{"compound": "zinc-blende InP", "space_group": "F-43m", "system": "Bi on In's site, net spin 0 μB at charge +2 and 1 μB at charge +1", "method": "HISS", "remark": "such values missed their lab check", "Franck–Condon relaxation energy in charge state +2 after a vertical transition from charge state +1 [eV]": 0.22, "Huang–Rhys S of the final charge state +2 after a vertical transition at the geometry of charge state +1": 8.4, "effective phonon frequency ħΩ for charge state +2 in the +2/+1 configuration coordinate diagram [meV]": 25, "Franck–Condon relaxation energy in charge state +1 after a vertical transition from charge state +2 [eV]": 0.25, "Huang–Rhys S of the final charge state +1 after a vertical transition at the geometry of charge state +2": 9.3, "effective phonon frequency ħΩ for charge state +1 in the +2/+1 configuration coordinate diagram [meV]": 25}
{"compound": "an O vacancy near the interface of orthorhombic Hf0.5Zr0.5O2(100) on amorphous SiO2", "system": "5.0 Å into the amorphous SiO2 from interface 1, total charge 0, reaction: Si-Si + HF → Si-F + H-Si", "method": "RPBE", "remark": "one path at one site in one model; may include a change elsewhere in the stack; not checked against measurements", "energy of the initial state with respect to the neutral site plus free HF [eV]": -0.14, "transition-state energy, E_TS, with the bare neutral site and HF in the gas phase as the energy zero [eV]": 1.37, "E_FS − E(site⁰) − E(HF, gas) [eV]": -1.51}
{"compound": "1.4×10²¹ cm⁻³ Cd-doped InAlP₂ (P-4m2 host, Al-site dopant fraction 12.5%)", "system": "chemically ordered alloy, periodic neutral impurities, r2SCAN lattice of the undoped host, spin-orbit coupling neglected", "method": "TASK on r2SCAN geometries", "remark": "not checked against measurements; the band is ill-defined at some k-points", "height of the valence-band maximum (VBM) above the Fermi energy [eV]": 0.221, "E_C − E_F [eV]": 2.771}
{"compound": "rutile-structured TiO₂ with 1 boron substituted for titanium and 1 interstitially incorporated hydrogen per 16 formula units", "system": "most stable ordering identified (P1), optimized at zero stress, undistorted rutile axes labeled so that a ≤ b", "method": "LDA", "remark": "the same calculation in PBEsol on the r2SCAN+rVV10 structure missed its lab check; the rutile cell can't hold a distortion that may lower it", "high-frequency dielectric constant along a": 6.88, "bb component of the electronic dielectric tensor": 6.92, "ε_∞ along c": 8.07}
{"compound": "cleavage of the Al–As bond by HBr in water for the Al(OH)₂(H₂O)-AsH₂ cluster model of AlAs", "system": "3 additional explicit water molecules, 1 M preassociated etchant, direct pathway without adduct formation", "method": "ωB97M-V/C-PCM//B3LYP-D4", "remark": "this method missed its lab check; the metal has fewer neighbors than in many solids, so may react far more easily than its film; the metal may hold too few waters; ωB97M-V's barriers on metals are below measured ones", "ΔG‡(25 °C, largest rise from reactants or any earlier minimum) [kJ mol⁻¹]": 62.0, "lg(k/s⁻¹) per bond from Eyring theory at 25 °C and c(preassociated etchant) = 1 mol/L": 1.9}
{"compound": "ordered Mg₀.₇₅Cd₀.₂₅Te", "space_group": "P4̄3m, #215", "system": "Ru_Mg, atomically ordered alloy, growth limit most favourable to defect formation, ruthenium and magnesium chemical potentials of 0 and -1.44 eV, respectively, measured from the elements", "method": "r2SCAN+rVV10 with HSE06 band edges", "remark": "an unsure finite-size correction; not checked against measurements", "defect formation energy ΔH_D,q (q = +3, E_F = E_V) [eV]": 1.80}
{"compound": "Ge(110), with one H on each top Ge atom", "system": "etch step (*Ge)(*GeH)GeF2 + HF(g) + H2O(g) → (*GeH)GeF3 + *GeH + H2O(g) (HF breaking the Ge-Ge back bond, with H2O as the proton's relay; once the site has reacted with 1 HF), 1.36 nm² cell", "method": "RPBE//r2SCAN+rVV10", "remark": "not checked against measurements; other bonds change too", "relative energy of the separated products (separated reactants = 0) [eV]": 0.56, "energy change on forming the adsorbed products from the separated reactants [eV]": 0.50}
{"compound": "ZrO₂ in the tetragonal P42/nmc phase with 6.25% silicon and 6.25% tin substitution on the cation sublattice", "system": "no applied stress, one SQS realization with cell contents Zr₂₈Si₂Sn₂O₆₄", "method": "HSE06 on r2SCAN+rVV10 geometries", "remark": "not checked against measurements", "calculated E_g (counting any defect levels) [eV]": 5.23}
{"compound": "α-gallium nitride", "system": "Ca_Ga–P_N pair, q = 0, S = 1/2, approximately C_3v symmetry", "method": "HSE06", "total calcium spin population [electrons]": 0.09, "total gallium spin population [electrons]": 0.02, "total nitrogen spin population [electrons]": 0.26, "total phosphorus spin population [electrons]": 0.63}
{"compound": "amorphous In-Ga-Zn oxide (In:Ga:Zn = 1:1:4)", "system": "H atom (of a hydroxyl; nearest O at 0.982 and 1.81 Å; its O has Zn at 1.99 Å (which has 4 O), In at 2.17 Å (6 O), Ga at 2.27 Å (5 O)) at interstitial H (charge +1; as a hydroxyl; nearest metals Zn at 2.3 Å, Ga at 2.6 Å, Ga at 2.7 Å, In at 2.9 Å and Zn at 2.9 Å)", "method": "r2SCAN", "remark": "such values missed their lab check, which had only other elements; a learned potential made the glass", "²H NMR quadrupolar coupling parameter C_Q [MHz]": 0.243, "asymmetry parameter η of the electric field gradient tensor": 0.01}
{"compound": "anatase TiO2", "space_group": "I41/amd", "system": "Mg on Ti's site next to N on O's site, charge 0, spin 1/2, about Cs symmetry, nucleus: O with 3 Ti at 1.91 to 1.99 Å, 2.69 Å from the atom with the most spin, mean of 2 alike", "method": "HSE06", "p-orbital spin population in the atom's PAW sphere [electrons]": 0.013}
{"compound": "niobium diboride", "space_group": "P6/mmm, #191", "system": "Mgᵢ", "method": "r2SCAN", "remark": "not checked against measurements; the ideal crystal is unstable in this method; it pushes an atom of B off its site", "heat of solution of Mg from bulk magnesium [eV]": 9.59}
{"compound": "cleavage of the Cd–S bond by HCl in water for the Cd(OH)(H₂O)₂-SH cluster model of CdS", "system": "1 M pre-complexed etchant, +3 explicit H2O, new metal-ligand bond forms first", "method": "ωB97M-V/C-PCM//B3LYP-D4", "remark": "this method missed its lab check; the change with temperature is unreliable; the metal has fewer neighbors than in many solids, so may react far more easily than its film; the metal may hold too few waters; ωB97M-V's barriers on metals are below measured ones", "lg(k/s⁻¹) per bond from Eyring theory at 80 °C and c(preassociated etchant) = 1 mol/L": 4.8}
{"compound": "amorphous Ga-Zn oxide (Ga:Zn = 1:5)", "system": "O atom (bonded to 4 Zn; 3.74 Å from the defect) at an O vacancy (charge +2; the missing O was bonded to 1 Ga and 2 Zn; nearest metals Ga at 2.4 Å, Zn at 2.7 Å, Zn at 2.7 Å, Zn at 2.7 Å and Zn at 2.8 Å)", "method": "r2SCAN", "remark": "not checked against measurements; a learned potential made the glass; without the cell's charged background, about 0.2 eV higher per unit of positive charge; with the core hole its sign may differ", "initial-state O 1s binding energy relative to the average for oxygen in the defect-free film [eV]": -0.17, "O 1s binding energy shift in the initial-state approximation, relative to the same atom without the defect [eV]": 0.12}
{"compound": "diamond cubic Si", "space_group": "Fd-3m", "system": "Au on Si's site next to interstitial Cr, charge +1, spin 1, about C3v symmetry, nucleus: Si with 4 Si at 2.35 to 2.36 Å, 8.21 Å from the atom with the most spin, mean of 3 alike", "method": "HSE06", "remark": "may be spin-contaminated; the isotropic part lacks core polarization", "²⁹Si principal hyperfine coupling constant (smallest in magnitude) [MHz]": 4.40, "median-magnitude eigenvalue of A(²⁹Si) [MHz]": 4.61, "²⁹Si HF tensor principal value A_ii (largest in magnitude) [MHz]": 11.5}
{"compound": "In-Ga-Zn oxide (amorphous, 1:2:1 metal atomic ratio)", "system": "O atom (bonded to 1 In and 3 Zn; 3.48 Å from the defect) at an O vacancy (charge +2; the missing O was bonded to 1 In, 1 Ga and 1 Zn; nearest metals Zn at 2.5 Å, In at 2.8 Å, Ga at 2.9 Å, Ga at 3.2 Å and Zn at 3.3 Å)", "method": "r2SCAN", "remark": "not checked against measurements; a learned potential made the glass; without the cell's charged background, about 0.2 eV higher per unit of positive charge; with the core hole its sign may differ", "initial-state O 1s binding energy relative to the average for oxygen in the defect-free film [eV]": 0.93, "O 1s binding energy shift in the initial-state approximation, relative to the same atom without the defect [eV]": 0.32}
{"compound": "amorphous In-Ga-Zn oxide (In:Ga:Zn = 1:4:1)", "system": "O atom (bonded to 3 Ga and 1 Zn; to 2 Ga and 1 Zn without the defect; 2.47 Å from the defect) at interstitial H (charge -1; as H on metal; nearest metals Ga at 1.7 Å, Zn at 1.9 Å, Zn at 2.6 Å, Ga at 3.1 Å and Ga at 3.3 Å)", "method": "LAK on r2SCAN geometries", "remark": "such values missed their lab check; a learned potential made the glass; usually not the lowest form at this charge", "NQCC C_Q for ¹⁷O [MHz]": 3.08}
{"compound": "TiN(111)/orthorhombic Hf₀.₅Zr₀.₅O₂/TiN(111) stack with 5.6 additional O atoms per nm²", "system": "Zr atom (bonded to 5 O at 2.01 to 2.19 Å; 2.1 Å from the defect's centre; 3.0 Å into the orthorhombic Hf0.5Zr0.5O2 from the electrode's outer plane that the polarization points away from) at an O vacancy (4.0 Å into the orthorhombic Hf0.5Zr0.5O2 from the electrode's outer plane that the polarization points away from) in a stack", "method": "PBEsol ΔSCF on r2SCAN geometries", "remark": "atoms' shifts narrowly missed their lab check; one small model of the interface; the oxide has a head-to-head domain wall; without the defect, a final state screened by an electron from the metal, up to 1 eV under the poorly screened one; a final state screened by an electron from the metal, up to 1 eV under the poorly screened one", "Zr 3d CLS vs. the same atom with the defect absent [eV]": -0.54, "Zr 3d initial-state shift referenced to the same atom without the defect [eV]": -0.36, "final-state (screening) contribution to the Zr 3d binding energy shift relative to the same atom in the defect-free structure [eV]": -0.18}
{"compound": "O-precovered Ru(101̄5) (8.9 O per nm²) with adsorbed CHOH", "system": "surface cell area 1.35 nm²", "method": "rev-vdW-DF2", "remark": "the search may have missed a lower arrangement of the layer", "shortest interfacial C–Ru bond, adsorbate C to surface Ru [Å]": 1.96, "intra-adsorbate C–H bond length [Å]": 1.10, "intra-adsorbate C–O bond length [Å]": 1.28, "intra-adsorbate O–H bond length [Å]": 1.03}
{"compound": "CH₃CH₂OH(ads) → CH₃CH₂O(ads) + H(ads) on Mo(110) at an I precoverage of 5.3 nm⁻²", "system": "surface cell area 1.12 nm²", "method": "harmonic transition-state theory on rev-vdW-DF2", "remark": "this method missed its lab check on clean surfaces' barriers; the layer rearranges into a higher form than its reference, and a lower one may exist", "log10(k_1/s⁻¹), forward step, T = 200 °C": 9.5, "log10(k_1/s⁻¹), forward step, T = 300 °C": 10.1, "log10(k_1/s⁻¹), forward step, T = 400 °C": 10.5, "log10(k_rev/s⁻¹) at 300 °C, per site at unit coverages": 1.8}
{"compound": "silicon carbide", "space_group": "F4̄3m, #216", "system": "S on Si's site at the intrinsic stacking fault on (111), charge q = 0, vs. the same site in the bulk crystal", "method": "r2SCAN (VASP)", "remark": "not checked against measurements; a lower structure may be missing", "relative energy of the site with local hexagonal stacking 0.3 Å from the fault midplane on the cation-face side [eV]": 0.060, "site energy at 2.2 Å from the fault center toward the anion face (hexagonal stacking) [eV]": 0.123, "segregation energy in a cubic-stacked layer 2.8 Å from the fault centre towards the cation face [eV]": 0.087, "site energy at 4.7 Å from the fault center toward the anion face (cubic stacking) [eV]": 0.028, "site energy at 12.3 Å from the fault center toward the anion face (cubic stacking) [eV]": 0.001}
{"compound": "Ge–Ge bond cleavage in GeH₂(OH)-GeH₃ (Ge cluster model) by H2O, assisted by H₃PO₄, in aqueous solution", "system": "3 more waters included explicitly, 1 mol dm⁻³ etchant, proceeds directly with no adduct", "method": "LC-ωPBE-D3(BJ)/SMD//B3LYP-D4", "remark": "this method missed its lab check", "G_rel of the reactant complex (RC) at 25 °C, with the infinitely separated reactants set to zero [kJ mol⁻¹]": 12.8, "ΔG‡ relative to separated reactants at 25 °C (TS1: Ge–O forming, Ge–Ge breaking, H transfer) [kJ mol⁻¹]": 166.9, "G_rel of the intermediate after bond scission and attachment of a new group to the center (25 °C, reference: separated reactants) [kJ mol⁻¹]": 146.1, "ΔG‡(TS2, H transfer) measured from the separated reactants at 25 °C [kJ mol⁻¹]": 147.1, "relative Gibbs energy of the post-reaction complex (25 °C, separated reactants as zero) [kJ mol⁻¹]": 11.6}
{"compound": "arsenic vacancy near the HfO₂/GaAs(110) interface", "system": "interface 1 (HfO₂ on the upper (110) face of GaAs), 0.9 Å into GaAs, bonded to 3 Ga + 1 Hf", "method": "HSE06", "remark": "one site in one model; a metastable level; includes a wider rearrangement of the stack; not converged with the cell's size; this method missed its lab check", "Fermi level position above the GaAs VBM where the stable charge state changes between +1 and 0 [eV]": 0.83, "E_CBM(GaAs) − ε(+1/0) [eV]": 0.42, "E_t − E_v (+1/0), a-HfO₂ [eV]": 4.31, "trap depth below the conduction band of amorphous HfO₂, +1/0 transition [eV]": 1.25, "Fermi level position above the GaAs VBM where the stable charge state changes between 0 and -1 [eV]": 0.51, "E_CBM(GaAs) − ε(0/-1) [eV]": 0.74}
{"compound": "Si–O bond hydrolysis of SiH₃-OH in water", "system": "+3 explicit H2O, pure H2O, direct, no adduct, not the lowest path found", "method": "DLPNO-CCSD(T)/CBS//B3LYP-D4 plus ωB97M-V/SMD solvation", "remark": "this method missed its lab check", "ΔG‡(25 °C, largest rise from reactants or any earlier minimum) [kJ mol⁻¹]": 108.4}
{"compound": "H abstraction step Ir(N,N′-dimethylacetamidinate)(CO)₂* → Ir(CH₃NC(CH₃)NCH₂)(CO)₂* + H* on iridium(111) at a CN precoverage of 6.2 nm⁻²", "system": "1.61 nm² cell, Me-amd: N,N'-dimethylacetamidinate", "method": "optB88-vdW//rev-vdW-DF2", "remark": "this method puts whole depositions too far uphill; the layer rearranges into a higher form than its reference, and a lower one may exist; the search may have missed a lower arrangement of the layer", "ΔE of reaction with adsorbates at infinite separation [eV]": 1.03}
{"compound": "thermal ALD Cu from the aminoalkoxide Cu(dmap)2 with subsequent Al(CH₃)₃ exposures on Cu(111)", "system": "doses: 10 Pa for 2 s then 100 Pa for 10 s, with 5 s purges, dmap: 1-dimethylamino-2-propoxide", "method": "a mean-field microkinetic model on RPBE//rev-vdW-DF2 (worse than guessing on published processes)", "remark": "this model missed its lab check; deposition by the precursor itself is probably false at low temperatures; the precursor already loosens a ligand as it lands; the model has no sink for the precursor's carbon, so any that stays limits growth; no growth of Cu, with solid C favoured; that may be false, as this functional puts deposition too far uphill", "net Cu loading per cycle at T = 300 °C [atoms/nm²]": 0.00}
{"compound": "V₂N", "space_group": "P3̄1m", "system": "Au substitutional on N, lowest of the nonequivalent sites, elemental-reference or zero-vacancy-energy bounds for the rich limits, equilibrium with other compounds disregarded", "method": "RPBE on r2SCAN geometries", "remark": "not checked against measurements", "dissolution energy of Au from bulk Au (V-rich) [eV]": 4.71, "dissolution energy of Au from bulk Au (N-rich) [eV]": 7.26}
{"compound": "Ni₂Al₃", "space_group": "P3̄m1, #164", "system": "P trapped at a vacancy of Ni, P neighbouring 8 Al and 3 Ni, vacancy creation included, P from PH₃ precursor giving off H₂, Ni removed to its elemental phase", "method": "RPBE on rescaled r2SCAN geometries", "remark": "not checked against measurements", "solution energy without ZPE correction [eV]": 2.11, "zero-point-corrected dissolution energy (zero-point term from r²SCAN) [eV]": 1.92}
{"compound": "cubic indium(III) oxide", "system": "Mg_In–V_In pair, In sites: CN = 6 to O, d_avg = 2.18 Å, and CN = 6 to O, d_avg = 2.19 Å, M = 4 μB (q = +2), 3 μB (q = +1)", "method": "DD-r2SCAN", "remark": "the same atoms are lower as another defect; such values missed their lab check", "vertical PL energy, conduction band electron captured by the defect at q = +2 [eV]": 1.36}
{"compound": "In-Ga-Zn oxide (amorphous, 1:1:2 metal atomic ratio)", "system": "O atom (bonded to 1 In, 1 Ga and 2 Zn; 3.09 Å from the defect) at an O vacancy holding one H (charge +1; as H on metal; the missing O was bonded to 2 In and 2 Zn; nearest metals Zn at 1.7 Å, In at 2.2 Å, In at 2.5 Å, Zn at 2.7 Å and Ga at 3.2 Å)", "method": "LAK on r2SCAN geometries", "remark": "such values missed their lab check; a learned potential made the glass", "NQCC C_Q for ¹⁷O [MHz]": -2.06}
{"compound": "β-Si3N4(0001) with 6.0 NH2 and 6.0 NH per nm², after 6.0 exchanges per nm² of NH2 for Cl", "system": "one impact of a neutral 25 eV Ar atom, incident along the normal, aimed at a point 0.1 Å from the highest Si atom, on a line that passes 1.00 Å from Cl 1.7 Å above the top and 0.10 Å from Si 0.1 Å below the top, slab at 0 K", "method": "r2SCAN molecular dynamics", "remark": "not checked against measurements; one trajectory, not a mean", "kinetic energy retained by the reflected argon [eV]": 2.32, "percentage of initial kinetic energy retained by the reflected argon [%]": 9.3, "Ar reflection angle (from the surface normal) [deg]": 28, "scattering angle θ of reflected argon (from the direction of incidence) [deg]": 152}
{"compound": "In-Ga-Zn oxide (amorphous, 10:1:1 metal atomic ratio)", "system": "In atom (bonded to 5 O; 3.38 Å from the defect) at interstitial H (charge +1; as a hydroxyl; nearest metals In at 2.6 Å, Ga at 2.7 Å, In at 2.7 Å, In at 3.3 Å and In at 3.4 Å)", "method": "r2SCAN", "remark": "such values missed their lab check, which had only other elements; a learned potential made the glass; includes a lasting rearrangement of the glass", "¹¹⁵In C_Q [MHz]": 192, "asymmetry parameter η of the electric field gradient tensor": 0.21}